compound & symmetry & case & theory & remark & result \\
\hline
a-SiO$_2$ surface at a coverage of 4.1 OH/nm² & - & band of the symmetric C-H stretch of CH3 bonded to Si (2 modes per cell) at the reacting site after the step O-H* + SiMe3(OEt) → O-SiMe2(OEt)* + CH4, simulation cell of 1.5 nm² & PBEsol & such values missed their lab check in r2SCAN+rVV10; one small patch, and a learned potential made the glass; the product may have lower forms & intensity-weighted ⟨ν̃_harm⟩ 2953 cm-1 \\
third intermediate in the aqueous cleavage of the Si-N bond of Si(OH)2F-NHSiH3 (a cluster model of silicon nitride) by OH⁻ with N(CH3)4⁺ & - & 3 further explicit waters, etchant at 1 mol/L, its parts already together, associative path; at this point: adduct & ωB97M-V/SMD//B3LYP-D4 & - & WBI of the Si–N bond to the leaving group 0.33; IAO-derived charge of the silicon center 1.85 e; IAO-derived partial atomic charge on the N being displaced -0.94 e \\
reaction Al(Me-amd)Cl* → Al(Me-amd)* + Cl* on Al-terminated NiAl(100) & - & Me-amd: N,N'-dimethylacetamidinate & rev-vdW-DF2 & - & Al-Cl separation at the saddle point for the dissociating bond 3.13 Å; transition-state imaginary-mode wavenumber with immobile slab atoms, sign dropped 40 cm-1; net Bader charge of the adsorbate at the transition state -2.74 e; ΔZPE‡ (forward) -0.04 eV \\
P42/nmc ZrO$_2$ containing 1.56% uncompensated V_O per O site & - & epitaxially matched to polar-phase (111) at 0% in-plane biaxial strain, oriented to minimize its own energy, Zr$_{32}$O$_{63}$ cell & r2SCAN & the same calculation in r2SCAN+rVV10 missed its lab check & relative energy with respect to the ferroelectric Pca2_1 film 28.2 meV per formula unit \\
SiF$_4$ + clean bixbyite In$_2$O$_3$(111) system & - & coverage 0.56 per nm², reacted: split into SiF3 (on O) and F (on In), 1 Si-F bond opened & r2SCAN+rVV10 & not checked against measurements; other products may be lower & reactive chemisorption energy, gas-phase reference (negative = exothermic) -1.95 eV \\
wurtzite AlN & - & nearest-neighbor $\mathrm{Ca_{Al}}$–$\mathrm{Ga_{Al}}$ pair, charge 0, spin 1/2, about C1 symmetry, nucleus: Al with 4 N at 1.86 to 1.93 Å, 1.93 Å from the atom with the most spin & r2SCAN on HSE06 geometries & - & ²⁷Al quadrupolar coupling constant 8.32 MHz; site spin magnetisation (Voronoi-cell integration) -0.003 electrons \\
V adatom on single-layer 1T-SnS$_2$ & - & - & rev-vdW-DF2 & the same calculation in r2SCAN+rVV10 missed its lab check on metal adatoms & adatom adsorption energy, E$_{ads}$ = E(slab+atom) − E(slab) − E(atom) -5.192 eV \\
rhombohedral ZnInGaO$_4$ & #160 & $\mathrm{P_{O}}$ defect, substitutional site 3a, coordination number 3 with Ga ligands, mean bond length at the site 1.91 Å & r2SCAN & - & shortest P–O bond length, q = +7 1.54 Å; distance of the P atom from the lattice site, charge +7 2.62 Å; distance of the P atom from the lattice site, charge +5 2.48 Å \\
a-Si$_3$N$_4$ surface (4.3 NH$_2$ nm⁻², 4.3 NH nm⁻²) & - & band of the rock of NH2 bonded to Si (3 modes per cell) at the reacting site before the step N-H* + Hf(NMe2)4 → N-Hf(NMe2)3* + HNMe2, simulation cell of 1.2 nm² & r2SCAN+rVV10 & such values missed their lab check in r2SCAN+rVV10; one small patch, and a learned potential made the glass & intensity-weighted ⟨ν̃_harm⟩ 857 cm-1; harmonic wavenumber after deuteration (H → D) 691 cm-1 \\
O interstitial in amorphous In-Ga-Zn-O (In:Ga:Zn = 1:4:1) & - & Fermi level at the conduction band edge, relative to ½O$_2$ & HISS & a learned potential made the glass; not checked against measurements, and a related check on crystals missed & standard deviation of the site-dependent formation energy for the charge state q = -2 0.41 eV \\
amorphous Ga2O3 & - & O atom (neighbours Ga at 1.90 Å (which has 4 O), Ga at 1.94 Å (4 O), Ga at 1.98 Å (5 O); 1.47 Å from the defect) at an O vacancy (charge +2; the missing O was bonded to 4 Ga; nearest metals Ga at 2.1 Å, Ga at 2.1 Å, Ga at 2.3 Å, Ga at 2.4 Å and Ga at 3.1 Å) & LAK on r2SCAN geometries & such values missed their lab check; a learned potential made the glass & ¹⁷O quadrupole coupling constant (C_Q) 5.52 MHz; electric-field-gradient (EFG) asymmetry η 0.58 \\
HfO2 & Pca21 & C on O's site next to Y on Hf's site, charge 0, spin 1/2, on the O site with 4 Hf at a mean 2.18 Å, about C1 symmetry, nucleus: Hf with 6 O at 2.06 to 2.24 Å and 1 C at 2.38 Å, 2.38 Å from the atom with the most spin & DD-PBE0 on HSE06 geometries & the electron may be partly the host's own & site spin magnetisation (Voronoi-cell integration) 0.053 electrons \\
θ-Al2O3 & C2/m & N on O's site next to interstitial H, charge -1, spin 1/2, on the O site with 3 Al at a mean 1.83 Å, about Cs symmetry, nucleus: Al with 6 O at 1.82 to 2.01 Å, 4.1 Å from the atom with the most spin, mean of 2 alike & r2SCAN on HSE06 geometries & this charge is never the stable one; the isotropic part lacks core polarization & ²⁷Al isotropic hyperfine coupling constant 42.6 MHz; ²⁷Al dipolar hyperfine coupling b (A$_∥$ = a$_{iso}$ + 2b) 1.24 MHz \\
bare monoclinic-phase ZrO$_2$ ($\bar{1}$11) substrate & - & Si atom (in Cl2Si; bonded to 2 Cl, and to 2 O of the surface) of the adsorbed product of the step SiCl3* → SiCl2* + Cl* (earlier: Si2Cl6 dissociates at its bond to SiCl3; SiCl3 = trichlorosilyl), adsorbed at an areal density of 0.75/nm² & r2SCAN ΔSCF on r2SCAN+rVV10 geometries & its lab check passed, but had no case like this; the product may have lower forms & Si 2p3/2 BE (vs. E$_{vac}$ of the adsorbate-free surface, one-point calibration to experiment) 107.24 eV \\
reaction Ni(CH2CHCH2)(Cp)* → Ni(cyclo[CCHCHCHCH])(CH2CHCH2)* + H* on Ni/Si-terminated NiSi(111) precovered with 2.6 N(CH3)2 per nm² & - & A = 1.16 nm² & rev-vdW-DF2 & this method missed its lab check on clean surfaces' barriers; the barrier may be too high, as the path starts above the reactants' lowest state; the layer rearranges into a higher form than its reference, and a lower one may exist; any barrier to entering the layer is left out & transition-state energy relative to the gas-phase reactant -0.17 eV \\
hydroxylated anatase TiO$_2$(001) with 4.7 terminal OH/nm² & - & reaction O-H* + MgCp2 → O-Mg(C5H5)* + CpH (first ligand exchange), surface supercell of 1.28 nm² & rev-vdW-DF2//r2SCAN+rVV10 & not checked against measurements; a structure isn't fully relaxed & pre-reaction adsorption energy, negative when bound -0.88 eV \\